{"formula": "HfSSe", "sg": "C2/m", "case": "on the lattice of PtSSe", "xc": "optPBE-vdW", "frequency of the lowest Γ-point optical mode (negative values denote imaginary frequencies) [cm⁻¹]": 52.84}
{"formula": "MoZr₃STe₇", "sg": "P3m1, no. 156", "xc": "rVV10", "remark": "without LO-TO splitting", "highest Γ-point phonon frequency [cm⁻¹]": 273}